Computed values

Q: What does r²SCAN+rVV10 give for TiNb3Te6 (P6322)?
A: The formation energy is -0.64 eV per atom.

Task: estimate the r²SCAN+rVV10 result for SrBrCl (P21/m).
Answer: formation energy -2.65 eV per atom